Computed values

DFT (r2SCAN) gives the Σ9 (552)/(-1-12)[1-10] asymmetric tilt grain boundary in fcc Ir (remark: this method missed its lab check) a grain boundary formation energy of 1.434 J m-2 and an area-normalised excess volume of 0.29 Å.
RPBE gives the Σ21 (4-21)[11-2] symmetric tilt grain boundary in fluorite CoSi2 (remark: not checked against measurements; may include another fault beside the boundary; a lower structure may exist; may depend on the cell's size) a σ_GB (grain boundary energy) of 1.027 J m-2.
DFT (r2SCAN) predicts that the Σ33 (225)[1-10] symmetric tilt grain boundary in CsCl-type IrAl (remark: not checked against measurements) has a grain boundary formation energy of 1.377 J m-2 and an area-normalised excess volume of 0.44 Å.
DFT-PBEsol gives the asymmetric 51.7° grain boundary (6 -8 5)/(2 0 -1) (Σ25) in L12 Al3Sc (remark: not checked against measurements) a grain boundary formation energy of 1.07 J m-2.